Calculated properties

## Bi2AcRb3O6 in P-3m1, no. 164
r2SCAN results
electron mass (in the ab plane): 0.80 m_e
electron mass (along c): 1.7 m_e